Calculated properties

[r2SCAN meta-GGA] LiO5PV (Pnma): highest spin moment of any atom = 1.014 μ_B
[HLE16] orthorhombic O3TiY: highest spin moment of any atom = 1.004 μ_B; vs observed: ordered moment 0.77 μB (powder, for Ti, low temperature, neutron diffraction)
[HSE06 hybrid DFT] CdCl6V2 (C2/m), Nb(V) center, sublattice concentration 1/6 (remark: not the ground state): highest spin moment of any atom = 2.642 μ_B
[HSE06 hybrid DFT] double perovskite Ca2NiO6W, (010) surface plane, film thickness 8.3 Å: highest spin moment of any atom = 1.757 μ_B
[HLE16] pyrochlore gadolinium titanate: highest spin moment of any atom = 6.648 μ_B; vs observed: ordered moment 7 μB (pyrochlore, polycrystal, for Gd, 0.8 K, on the ordered three quarters of Gd spins, intermediate phase, 160Gd-enriched, polarised neutron diffraction)
[HSE06 hybrid DFT] alpha-copper(II) orthovanadate, (001) surface plane, film thickness 6.1 Å: highest spin moment of any atom = 0.741 μ_B
[r2SCAN meta-GGA] CrF6InSc (C2): highest spin moment of any atom = 3.296 μ_B
[r2SCAN meta-GGA] CuK6O8Si2 (P-1): highest spin moment of any atom = 0.610 μ_B
[HISS] Te6VZr2, neutral Va(Te) center (next to 1 V and 2 Zr) in a sheet, cell size N_atoms = 27: highest spin moment of any atom = 2.022 μ_B
[DFT-LDA] Co2Cu5 (Immm), (100) surface, 6.1 Å film: highest spin moment of any atom = 1.684 μ_B
[r2SCAN meta-GGA] CrOCl, sheet: highest spin moment of any atom = 2.914 μ_B
[HSE06 hybrid DFT] O4TiV (P21/m): highest spin moment of any atom = 0.790 μ_B
[PBEsol+SOC] AlO6Sc2V (R3): highest spin moment of any atom = 1.731 μ_B, highest atom-resolved orbital moment m_L in absolute value = 0.063 μ_B
[HSE06 hybrid DFT] Mg2MnSe3 (Imm2), (100) surface plane, film thickness 6.3 Å (remark: not the ground state): highest spin moment of any atom = 4.511 μ_B
[HSE06 hybrid DFT] AlNbO4 (P2), P substituting for O (site 4 of 6), 1 in 24 (remark: doubtful: differences from other cells or methods may come from unequal k-meshes, smearings or other settings): highest spin moment of any atom = 0.494 μ_B
[GGA-PBEsol] elpasolite Cl6Cs2NaU: highest spin moment of any atom = 2.620 μ_B
[BLYP+U] Ni3O6Pt (R3): highest spin moment of any atom = 1.730 μ_B
[HISS] iron(II) fluoride (C2/m), (110) surface plane, film thickness 6.5 Å (remark: not the ground state): highest spin moment of any atom = 3.597 μ_B
[r2SCAN+rVV10] TiPbO4 (I41md), neutral Ti vacancy, 24-atom cell: highest spin moment of any atom = 0.568 μ_B
[HSEsol] copper(II) sulfate (P-42c), (101) surface plane, film thickness 11.8 Å: highest spin moment of any atom = 0.802 μ_B
[r2SCAN meta-GGA] tavorite-type FLiO4PV (remark: doubtful: differences from other cells or methods may come from unequal k-meshes, smearings or other settings): highest spin moment of any atom = 1.659 μ_B
[GAM] Fe2Co3Ge (P-3m1), neutral Ge vacancy, 36-atom cell: highest spin moment of any atom = 2.986 μ_B
[BEEF-vdW] ilmenite nickel(II) titanate (R-3) (remark: not the ground state): highest spin moment of any atom = 1.533 μ_B; vs observed: ordered moment 2.2 μB (trigonal, for Ni, 4.2 K)
[MS0] Ba2SrIrO6 (C2/m): highest spin moment of any atom = 1.599 μ_B